Calculated properties

LAK ΔSCF on r²SCAN geometries run on amorphous 1:1:2 indium-gallium-zinc oxide, Zn atom (neighbours O at 1.93, 2.02, 2.02 and 2.03 Å; nearest metal Zn at 2.93 Å; 3.92 Å from the defect) at interstitial H (charge +1; as a hydroxyl; nearest metals Zn at 2.3 Å, In at 2.5 Å, Zn at 2.6 Å, In at 2.7 Å and Zn at 3.2 Å) (remark: not checked against measurements; a learned potential made the glass; without the cell's charged background, about 0.2 eV higher per unit of positive charge) finished: Zn 2p binding energy relative to the average for zinc in the defect-free film = -0.11 eV
rev-vdW-DF2//r²SCAN+rVV10 run on amorphous SiO2 with 4.1 OH/nm², reaction O-[C5H15N2Si]* + MoO2Cl2 → O-MoOCl2(O[C5H15N2Si])* at a full inhibitor layer of tris(dimethylamino)(methyl)silane (bound by SiMe(NMe2)3 + H* → SiC5H15N2* + C2H7N; 1.4 per nm²), lateral cell area: 1.45 nm² (remark: not checked against measurements; a higher saddle may lie on the way; an unconfirmed saddle; one patch of a glass that a learned potential made; other bonds change too; the slab has a lower form) finished: transition-state energy relative to the separated reactants = 0.11 eV, E_a from the adsorbed state = 0.60 eV
HSE06-D3(BJ) on r²SCAN+rVV10 geometries run on AbA AbA-stacked MoS2 bilayer at 0° twist, -2% in-plane biaxial strain, sites labeled bottom to top, uppercase for anions and lowercase for cations (remark: not checked against measurements; sensitive to the layer spacing, which this method didn't relax) finished: total energy referenced to the AbA BcB-stacked structure = 111.66 meV per unit cell
HSE run on monoclinic Ga2O3, Zn dopant on a Ga site, lowest formation energy configuration for each q (remark: the supercell may bias an open shell's anisotropy; not checked against measurements) finished: ΔE_f (q = +1, E_F = E_VBM) at a hydrostatic volume change ΔV/V_0 = -1.5% = 102 meV, ΔE_f (q = +1, E_F = E_VBM) at a hydrostatic volume change ΔV/V_0 = +1.5% = -102 meV, change in defect formation energy at -2% biaxial strain in the (001) plane for charge state +1, with the Fermi level at the VBM = 295 meV, change in defect formation energy at +2% biaxial strain in the (001) plane for charge state +1, with the Fermi level at the VBM = -272 meV, strain-induced shift in formation energy for charge state q = +1 with E_F at the valence band maximum, uniaxial stress along [100], ε = -1% = 92 meV, strain-induced shift in formation energy for charge state q = +1 with E_F at the valence band maximum, uniaxial stress along [100], ε = +1% = -94 meV
LAK on r²SCAN geometries run on a-InGaZnO4 obtained at a quenching rate of 270 K ps⁻¹, In atom (bonded to 5 O; 3.79 Å from the defect) at interstitial H (charge -1; as a hydroxyl; nearest metals Ga at 2.5 Å, Zn at 2.6 Å, Ga at 2.6 Å, In at 2.8 Å and Ga at 3.0 Å) (remark: such values missed their lab check, which had only other elements; a learned potential made the glass; metals trap two of the electrons, and in HSE06 such forms are almost never as stable as charge +1; includes a lasting rearrangement of the glass) finished: C_Q (e²qQ/h) of ¹¹⁵In = 387 MHz
r²SCAN run on monoclinic HfO2, Sn dopant on a Hf site, spin-polarized, total moment 0 μB at charge state 0 and 1 μB at charge state -1 (remark: one charge is never the lowest (negative U); the host also self-traps holes; from an extrapolated curve; such barriers missed their lab check, and real ones can be far lower) finished: Marcus-theory energy barrier to hole capture, initial charge -1 = 2.07 eV
HSE run on H interstitial near the amorphous Al2O3/amorphous InGaZnO4 interface, 0.1 Å inside a-Al2O3 from interface 2, coordinated by 1 O (q = +1) or 1 Ga (q = -1) (remark: one site in one model; its depth differs with its charge) finished: net spin moment of the cell at charge +1 = 0.00 μ_B, d(H–O), shortest bond of the H atom, q = +1 = 0.970 Å, IAO partial charge on H (charge state +1) = 0.40 e
HSE06 on r²SCAN geometries run on Se-doped GaAs (F-43m, 6.9×10²⁰ cm⁻³, 3.12% of As sites substituted), without spin-orbit coupling, periodic arrangement of neutral dopant atoms, undoped bulk r2SCAN cell dimensions (remark: this method missed its lab check; the sampled k-points may miss some valleys) finished: optical gap widening in a charged cell of the undoped host with as many extra electrons and a uniform positive background = 0.771 eV, optical mass of the pristine host at the same free-electron density with compensating jellium = 0.194 m₀, Drude plasma frequency of the pristine host with the same electron concentration and a uniform compensating background = 2.21 eV
PBE0-D3(BJ)//ωB97X-D3(BJ) run on gaseous CF3NO, name: trifluoronitrosomethane (remark: not checked against measurements) finished: EA_v = 0.99 eV, vertical detachment energy of the anion = 2.78 eV
r²SCAN with HSE06 band edges run on tetragonal PbTiO3 (P4mm), interstitial W, with the pure elements as reservoirs (remark: a lower state may be missing; an unsure finite-size correction; the guest may have taken a host atom's site; not checked against measurements) finished: formation energy with the Fermi level at midgap = 1.72 eV, equilibrium charge state for a mid-gap Fermi level = 6 e
HSE run on monoclinic ZrO2 (No. 14), migration of the K interstitial, path: the lowest for long-range travel along one line, charge +1 (remark: a rival form or path lies close; not checked against measurements) finished: lowest eigenvalue of the saddle-point elastic dipole tensor relative to the orientation-averaged ground state (positive for lattice expansion) = -1.1 eV, second-largest eigenvalue of the migration dipole tensor P_sad − ⟨P_gs⟩, ground state averaged over its orientations, positive sign for dilation = 15.4 eV, largest principal value of the saddle-point elastic dipole tensor relative to the orientationally averaged ground-state dipole tensor (positive for lattice expansion) = 16.7 eV
ωB97M-V//PBE0-D3(BJ) run on the gas-phase reaction B(NEtMe)3 → B(NHMe)(NEtMe)2 + C2H4 (remark: not checked against measurements) finished: heat of reaction at 298 K (ΔH, negative if exothermic) = 76.2 kJ/mol, Gibbs free energy of reaction at 298 K and 1 bar = 22 kJ/mol, Gibbs free energy of reaction at 500 K and 1 bar = -16 kJ/mol, Gibbs free energy of reaction at 700 K and 1 bar = -54 kJ/mol
LAK on r²SCAN geometries run on amorphous In-Ga-Zn oxide (In:Ga:Zn = 5:1:3), O atom (bonded to 1 Ga and 2 Zn; 3.02 Å from the defect) at an O vacancy holding one H (charge +1; as H on metal; the missing O was bonded to 1 Ga and 2 Zn; nearest metals Ga at 1.9 Å, Zn at 2.0 Å, Zn at 2.3 Å, In at 3.0 Å and Ga at 3.4 Å) (remark: such values missed their lab check; a learned potential made the glass) finished: ¹⁷O quadrupole coupling constant (C_Q) = 5.12 MHz
ωB97X-D3(BJ) run on the gas-phase protolysis Rh(cod)Cp + HCl → Rh(cod)Cl + CpH, cod: 1,5-cyclooctadiene finished: R_Rh–C (reacting bond in reactant 1) = 2.22 Å, Rh-C Mayer BO (reacting bond, reactant 1) = 1.81, Hirshfeld charge of Rh in the first reactant = 0.35 e, second reactant's reacting H–Cl bond length = 1.28 Å, H–Cl Mayer bond order in the second reactant (reacting bond) = 0.99
GGA-PBEsol run on a 3-atom Sn cluster on Ti(0001), lowest form found, unreacted with the surface (remark: the same calculation in r2SCAN+rVV10 missed its lab check; the program warned about an electronic state; the slab's magnetism may be an artefact) finished: E_b/n relative to isolated adatoms (positive = attractive) = 0.14 eV, detachment energy of one atom to an isolated adatom = 0.26 eV, average binding energy per atom of the supported cluster, free-atom reference (positive = bound) = 4.70 eV
harmonic transition-state theory on RPBE//rev-vdW-DF2 run on Zn–C2H5 bond cleavage in adsorbed Zn(C2H5) to give adsorbed fragments on Ir(111) (remark: no saddle, as the path falls straight to the products) finished: log10 of the forward rate constant in s⁻¹ at 200 °C = 4.3, log10 of the forward rate constant in s⁻¹ at 300 °C = 5.4, log10 of the forward rate constant in s⁻¹ at 400 °C = 6.2, common logarithm of the rate constant of the back reaction in s⁻¹ per site, at 300 °C and unit coverages = 8.5
r²SCAN+rVV10//rev-vdW-DF2 run on SiH3OC(CH3)(CHC(CH3)(O)) surface species on Co(0001) (remark: the same calculation in rev-vdW-DF2 missed its lab check; a lower, chelated state may have been missed; some starts fell apart, so it may be short-lived) finished: E_ads (negative if bound) = -1.18 eV, formation energy relative to CH4(g), H2O(g), SiH4(g) and H2(g) = 4.65 eV
ωB97M(2)//PBE0-D3(BJ) run on the gas-phase reaction ZrCl3(OiPr) → ZrCl3 + OiPr (remark: not checked against measurements) finished: bond dissociation enthalpy at 298 K = 501.1 kJ/mol
transition-state theory on r²SCAN+rVV10 run on amorphous GeSe2, reaction Se-Se + HF → Se-F + H-Se of one molecule with one Se-Se bond, at one 2.36 Å bond picked as typical, with the attacked Se bonded to 1 Se and 1 Ge, and the leaving Se to 1 Ge and 1 Se at an angle of 98° to the bond (remark: not checked against measurements; a learned potential made the glass; the attacked bond doesn't fully break; a higher saddle may lie on the way; no tunnelling or back reaction) finished: log10 of the pre-exponential factor in s⁻¹ at 25 °C, including the zero-point contribution = 13.2, log10(k/s⁻¹) at 400 °C, with the molecule already next to the bond = -4.9, log₁₀ k_eff (effective rate per bond in s⁻¹, equilibrium with 1 bar gas, 400 °C) = -8.5, log10 of the pre-exponential factor in s⁻¹ at 400 °C, including the zero-point contribution = 12.4, log10(k/s⁻¹) at 900 °C, with the molecule already next to the bond = 2.2, log₁₀ k_eff (effective rate per bond in s⁻¹, equilibrium with 1 bar gas, 900 °C) = -2.3
r²SCAN+rVV10 run on one Mg atom on free-standing monolayer 1T-HfSe2 with one Se vacancy in the upper face, at the transition state for passing through (remark: the spin state depends on the k-mesh) finished: Hirshfeld spin moment of Mg = 0.01 μ_B, total spin moment of the cell = 2 μ_B
HSE run on romarchite (SnO), P dopant on an O site (remark: this method missed its lab check) finished: highest stable charge state = 0.00 e, minimum stable charge state = -1 e
r²SCAN+rVV10 run on PSG with a cation fraction P/(P + Si) of 1/9 (model Si32P4O74), one N2 molecule, saddle point at the diffusion bottleneck in one simulation cell, ring of 11 Si + 1 P + 12 O, center 2.09 Å from the nearest unperturbed host atom, closest contact d(N–O) = 2.52 Å (remark: the glass is a bond-switching model) finished: highest harmonic frequency of the guest (host atoms fixed) = 2490 cm^-1, 2nd highest harmonic vibrational wavenumber of the guest in the rigid glass = 280 cm^-1, ω_harm of the guest (3rd highest mode, fixed host) = 230 cm^-1, rigid-host harmonic frequency ω of guest mode 4 (in descending order of frequency) = 170 cm^-1, rigid-host harmonic frequency ω of guest mode 5 (in descending order of frequency) = 100 cm^-1
r²SCAN+rVV10 run on wurtzite Al0.67Sc0.33N alloyed with Gd at 2.08% of the cation sites, 0 GPa, Al31Sc16GdN48 quasirandom supercell, single configuration finished: basal-plane static dielectric constant at fixed strain = 9.62, c-axis static dielectric constant, strain-clamped = 13.14
ωB97M-V//ωB97X-D3(BJ) run on C-loss channel forming CH⁻ in DEA to gaseous C2H, parent molecule: ethynyl radical (remark: not checked against measurements) finished: minimum energy thermochemically required for the reaction at 0 K = 6.21 eV
ωB97X-D3(BJ) run on gas-phase oxidative addition Ru(chd)(CO)2 + Si2H6 → Ru(SiH3)2(chd)(CO)2, chd: 1,3-cyclohexadiene (remark: the path may end in a higher isomer of the product) finished: Hirshfeld charge at the Ru center of the product = 0.24 e
r²SCAN run on wurtzite AlN with Mg on 4.17% of the cation sites and Ta on 2.08% of the cation sites, stress-free, one quasi-random Al45Mg2TaN48 cell, single domain (remark: not checked against measurements) finished: elastic stiffness C11 = 388 GPa, elastic stiffness C12 = 136 GPa, elastic stiffness C13 = 108 GPa, elastic stiffness C33 = 354 GPa, elastic stiffness C44 = 118 GPa
detailed balance with unit sticking on rev-vdW-DF2 run on cyclo-CH2CH2CH2CH2CH2CH2CHCH adsorbed on Rh(211) (remark: this method missed its lab check on binding energies) finished: desorption rate constant at 200 °C, log10(k/s⁻¹) = -4.0, desorption rate constant at 300 °C, log10(k/s⁻¹) = -0.2, desorption rate constant at 400 °C, log10(k/s⁻¹) = 2.4
r²SCAN-D4//PBE0-D3(BJ) run on gas-phase reaction BBr3 + NH3 → BBr2(NH2) + HBr (remark: not checked against measurements; the barrier from the reactants' complex may be much higher) finished: H_TS − ΣH(separated reactants) at 298 K, one step = -11.9 kJ/mol
optB88-vdW//rev-vdW-DF2 run on the reaction cyclo[CH(SiCl3)CHCHCHCH]* → cyclo[CH(SiCl2)CHCHCHCH]* + Cl* on Si-terminated CoSi2(111) (remark: not checked against measurements) finished: ΔE of reaction with adsorbates at infinite separation = -0.50 eV
PBEsol on HSE06 geometries run on 4H-SiC, Cu dopant on a Si site, 4H polytype, charge 0, spin 3/2, on the hexagonal site of Si, about C3v symmetry, nucleus: Si with 4 C at 1.86 to 1.89 Å, 3.09 Å from the atom with the most spin, mean of 6 alike finished: integrated spin magnetization in the atom's Voronoi volume = 0.018 electrons
r²SCAN run on diamond cubic Si, H–B defect pair (H_i–B_Si), charge 0, C3v symmetry, atom: the defect's H, with 1 B and 1 Si as neighbours finished: angle at the hydrogen atom between its bonds to B and Si = 178 degrees
r²SCAN+rVV10 run on single Pd atom on free-standing monolayer 1H-MoS2 doped with O at both S sites of one column, at its final position after adsorption (remark: this method missed its lab check) finished: perpendicular distance from the mid-plane of the sheet = 2.86 Å